compound & space group & functional & result \\
\hline
Ni2CoHf3 & P4/mmm, no. 123 & r²SCAN & magnetisation μ_0M 0.097 T; spin polarization at E_F 21 % \\
namansilite (MnNaSi2O6) & - & r²SCAN+U & magnetisation μ_0M 0.44 T \\